[r2SCAN+rVV10 shifted to the HSE06 gap] In2(BF4)F in Cm: long-wavelength refractive index = 2.51, high-frequency dielectric constant ε∞ = 6.28, Δn(λ → ∞) = 1.968, 589 nm birefringence = 1.799, optical absorption edge at 1 μm⁻¹ (direct transitions only) = 1.50 eV, calculated optical absorption onset relative to Eg = 0.00 eV
[r2SCAN+rVV10 shifted to the HSE06 gap] C10H9N3O2 in P21: long-wavelength refractive index = 1.75, high-frequency dielectric constant ε∞ = 3.08, refractive index at 589 nm = 1.80, Δn(λ → ∞) = 0.201, 589 nm birefringence = 0.228, Vd = 25
[r2SCAN shifted to the HSE06 gap] Sr2BiPuO6 in C2/m: long-wavelength refractive index = 2.27, high-frequency dielectric constant ε∞ = 5.13, refractive index at 589 nm = 2.42, Δn(λ → ∞) = 0.038, 589 nm birefringence = 0.064, optical absorption edge at 1 μm⁻¹ (direct transitions only) = 2.88 eV
[r2SCAN shifted to the HSE06 gap] K2RaNb2O7 in I4/mmm: long-wavelength refractive index = 2.06, high-frequency dielectric constant ε∞ = 4.26, refractive index at 589 nm = 2.13, Δn(λ → ∞) = 0.034, 589 nm birefringence = 0.028, Vd = 21
[r2SCAN shifted to the HSE06 gap] calcium ferrite-type CaAl2O4: long-wavelength refractive index = 1.77, high-frequency dielectric constant ε∞ = 3.13, refractive index at 589 nm = 1.78, Δn(λ → ∞) = 0.009, 589 nm birefringence = 0.009, Vd = 77 [observed: CaAl2O4 (P21/c): refractive index = 1.643 (at 589 nm, single value), size of the birefringence = 0.02 (single crystal, at 589 nm)]
[r2SCAN+rVV10 shifted to the HSE06 gap] Cs3Pr2TbTe6 in C2/m: long-wavelength refractive index = 2.48, high-frequency dielectric constant ε∞ = 6.13, refractive index at 589 nm = 2.80, Δn(λ → ∞) = 0.130, 589 nm birefringence = 0.256, optical absorption edge at 1 μm⁻¹ (direct transitions only) = 2.61 eV
[r2SCAN shifted to the HSE06 gap] RhOF in P21: long-wavelength refractive index = 3.17, high-frequency dielectric constant ε∞ = 10.0, refractive index at 589 nm = 2.90, Δn(λ → ∞) = 0.596, 589 nm birefringence = 1.153, optical absorption edge at 1 μm⁻¹ (direct transitions only) = 1.73 eV
[r2SCAN+U+rVV10 shifted to the HSE06 gap] CaMnSn2Br8 in P2/m: long-wavelength refractive index = 2.14, high-frequency dielectric constant ε∞ = 4.60, refractive index at 589 nm = 2.26, Δn(λ → ∞) = 0.007, 589 nm birefringence = 0.028, Vd = 12